A Ni substitutional on In in cubic In2O3 (charge -1, spin 1, on the In site with 6 O at a mean 2.18 Å, about S6 symmetry, nucleus: In with 6 O at 2.15 to 2.23 Å, 3.3 Å from the atom with the most spin, mean of 6 alike) was studied in DD-PBE0 on HSE06 geometries, where its quadrupolar coupling constant CQ of ¹¹⁵In equals -99.6 MHz and its Voronoi spin population of the atom equals 0.000 electrons.